According to r²SCAN, nitrogen incorporated in place of oxygen in a low-density amorphous InGaZnO4 network (mass density 5.53 g/cm³) (O site originally coordinated by Ga (1.88 Å) and three Zn (1.96, 2.03 and 2.12 Å)) (remark: a learned potential made the glass; not checked against measurements, and a related check on crystals missed; a single hole may be bound too weakly; one site in one model; includes a lasting rearrangement of the glass) has a charge-state transition level (+1/0) under the CBM of 0.30 eV, a charge-state transition level (0/-1) under the CBM of 0.75 eV, a charge-state transition level (+1/0) referenced to the VBM of 0.92 eV and a charge-state transition level (0/-1) referenced to the VBM of 0.47 eV.
According to HISS, interstitial H in a non-crystalline In-Ga-Zn mixed oxide (In:Ga:Zn = 1:1:4 by moles of metal) (realization no. 3 of the 156-atom cell) (remark: a learned potential made the glass; not checked against measurements) has a charge transition level ε(+1/-1) below the CBM using the lowest-energy site of each charge state (-1 state restricted to the hydride) of -0.42 eV and an EC − ε(+1/-1) with each charge state at its lowest-energy site of -0.42 eV.